| Formula | Symmetry | Method | Remark | Site magnetic moment (max.) [μB] | Saturation magnetic polarisation J_s [T] | Magnitude of the spin polarisation P at the Fermi energy [%] | E(lowest non-FM order) − E(FM) [meV per magnetic atom] |
|---|---|---|---|---|---|---|---|
| TaVTe | P4/nmm | r²SCAN+rVV10 | - | 0.95 | 0.00 | 0.0 | -24.9 |
| LiYRh4 | R-3m | r2SCAN meta-GGA | the magnetic order is undecided | 0.10 | 0.01 | 21 | 1 |